Calculated properties

SevenNet-0 (machine-learned potential) gives Pd substituting for Ag (site 6 of 6) in Ag2Cu [P3m1] (1 in 24) a substitutional energy of -0.4 eV. rMS-RPBEl gives Sc3Zn4Sn2 [P-62m] an atomic volume of 19 Å^3/atom. HSE predicts that the (100) surface of Rb2MnHgCl6 [Fm-3m] (10.8 Å film) (remark: not the ground state) has a calculated E_g of 2.0 eV. BEEF-vdW gives Nb substituting for Mo (12-fold site) in Mo3B2 [P4/mbm] (1 in 18) a substitutional energy of -0.3 eV.